Computed values

r2SCAN+rVV10 gives an isolated Mg adatom at the B-type step (triangular microfacet) on Cu(111) a minimum Cu distance at the step's foot of 2.60 Å, a Bader partial charge at the base of the step of 1.31 e and an absolute Hirshfeld spin moment at the foot of the step of 0.00 Bohr magnetons.